With MACE-MPA-0 (machine-learned potential), we obtain for the (100) surface of TiTaCu (P4/nmm) (4.8 Å film) a γ_surf of 2.04 J/m2. Calculations on the (100) monoclinic MnSn2Te4 surface (C2/m, No. 12) (film thickness 6.8 Å) with PBEsol yield a γ_surf of 0.36 J/m2.